Simulation summary

crystal & space group & system & functional & remark & ΔE$_f$ [eV] \\
\hline
BiSb$_3$SeTe$_5$ & Cm & neutral Li$_\text{i}$ center, pure-element reservoirs, 30-atom supercell & r2SCAN+rVV10 & doubtful: it includes the strain energy of another functional's geometry & -0.71 \\
GaIn$_4$P$_5$ & Cm & neutral V$_\text{P}$ center (site 1 of 5), pure-element reservoirs, 30-atom supercell & PBEsol & doubtful & 2.24 \\
TaTiSi$_4$ & Amm2 & neutral V$_\text{Si}$ center (site 1 of 4), pure-element reservoirs, 30-atom supercell & r2SCAN+D3(BJ) & doubtful: it includes the strain energy of another functional's geometry & -0.47 \\
rock-salt hafnium nitride & - & neutral O$_\text{i}$ center, 32-atom supercell, N-rich conditions & r2SCAN & doubtful: it includes the strain energy of another functional's geometry & -1.07 \\
RhLaSi$_3$ & I4mm & neutral Si$_\text{i}$ center, pure-element reservoirs, 25-atom supercell & r2SCAN & - & 2.59 \\
InCa & I4/mmm & neutral C$_\text{i}$ center, 32-atom supercell, In-rich conditions & vdW-DF-cx & doubtful: it includes the strain energy of another functional's geometry & 1.69 \\
In3Ga2P3As2 & Cm & neutral As vacancy (next to 1 Ga and 3 In), 30-atom cell, from the pure elements & PBEsol & - & 1.89 \\
SnSiO$_4$ & Cmmm & neutral Si$_\text{Sn}$ center, pure-element reservoirs, 24-atom supercell & MACE-MPA-0 (machine-learned potential) & - & -2.43 \\
TaTiPb$_2$O$_6$ & P4/mmm & neutral Ti$_\text{i}$ center, pure-element reservoirs, 30-atom supercell & PBE & - & 2.39 \\
SnSi$_3$Ge$_4$ & P$\bar{4}$3m & neutral Sn$_\text{Ge}$ center, pure-element reservoirs, 32-atom supercell & PET-OMAD-S (machine-learned potential) & - & 0.33 \\
Hf2CSn MAX phase & P63/mmc & neutral Hf vacancy, 32-atom cell, from the pure elements & r2SCAN+rVV10 & doubtful: it includes the strain energy of another functional's geometry & 4.00 \\
CuAl$_2$ (copper dialuminide) & Cmmm & neutral V$_\text{Cu}$ center, 36-atom supercell, Cu-rich conditions & PBE & doubtful: it includes the strain energy of another functional's geometry & 0.77 \\
NbW2MoS8 & Pmm2 & neutral Mo-on-W antisite (site 2 of 2), 24-atom cell, from the pure elements & r2SCAN+rVV10 & doubtful: it includes the strain energy of another functional's geometry & -0.26 \\
GaInAsSb & Pm & neutral V$_\text{In}$ center (site 3 of 3), pure-element reservoirs, 24-atom supercell & PBE+D4 & doubtful: it includes the strain energy of another functional's geometry & 2.09 \\
Sc$_5$YN$_6$ & P$\bar{3}$m1 & neutral H$_\text{i}$ center, pure-element reservoirs, 36-atom supercell & PET-OMAD-S (machine-learned potential) & - & 0.60 \\
Ga$_4$In$_2$N$_3$As$_3$ & P3m1 & neutral As$_\text{In}$ center (3-fold site), pure-element reservoirs, 36-atom supercell & PBE & - & 2.06 \\
In2GaAlSb4 & R3m, rhombohedral & neutral Ga vacancy, 32-atom cell, μi = μi(pure element) & PBEsol & - & 1.86 \\
LaMg$_7$ & P4/mmm & neutral V$_\text{Mg}$ center (site 2 of 4), biaxially strained by +2% in the (001) plane, supercell of 64 atoms, lanthanum-rich & PBEsol & - & 1.76 \\
SiSe$_2$ (silicon diselenide) & Ibam & neutral V$_\text{Se}$ center, 36-atom supercell, Si-rich conditions & PBE+D3(BJ) & - & 1.51 \\
SiO$_2$ (silica) & P1 & neutral Li$_\text{i}$ center, 24-atom supercell, Si-rich conditions & PBE & - & 1.15 \\
ZrTiSe2Te2 & - & neutral Se vacancy (next to 1 Ti and 2 Zr) in a sheet, 36-atom cell, from the pure elements & r2SCAN & doubtful: it includes the strain energy of another functional's geometry & 3.15 \\
Ga$_5$InAs$_6$ & P31m & neutral V$_\text{Ga}$ center (site 2 of 2), pure-element reservoirs, 36-atom supercell & PET-MAD-S 1.6 (machine-learned potential) & - & 3.50 \\
W$_3$Nb & Cmmm & neutral W$_\text{Nb}$ center, 36-atom supercell, W-rich conditions & PBEsol & - & -0.19 \\
Cs3RbF4 & Pm-3m & neutral F vacancy (next to 6 Cs), 32-atom cell, from the pure elements & r2SCAN & - & 6.36 \\
HgP$_4$ & P2$_1$/c & neutral P$_\text{Hg}$ center, 40-atom supercell, P-rich conditions & LDA & doubtful: it includes the strain energy of another functional's geometry & 1.78 \\
MgCu2-type SrAl2 & Fd-3m & neutral Sr vacancy, 48-atom cell, Sr-rich & PBEsol & doubtful & 1.98 \\
TiAl2 & Cmmm & neutral Al vacancy (site 3 of 3), 36-atom cell, Ti-rich & PET-OMat-S (machine-learned potential) & - & 1.48 \\
Pt2Si3 & P63/mmc & neutral H interstitial, 30-atom cell, Pt-rich & PET-MAD-S 1.6 (machine-learned potential) & - & 1.10 \\
CrMoCN & P-6m2 & neutral C-on-N antisite, 32-atom cell, from the pure elements & PBEsol & - & 1.03 \\
Hg$_2$SiO$_4$ & Fddd & neutral V$_\text{O}$ center, pure-element reservoirs, 28-atom supercell & PBE+D3(BJ) & - & 3.13 \\
Zn$_4$RbAs$_3$ & P4/mmm & neutral H$_\text{i}$ center, pure-element reservoirs, 32-atom supercell & MACE-MPA-0 (machine-learned potential) & - & 0.69 \\
novgorodovaite (CaCH$_2$O$_3$Cl) & - & neutral Li$_\text{i}$ center, pure-element reservoirs, 32-atom supercell & MACE-MPA-0 (machine-learned potential) & - & -1.77 \\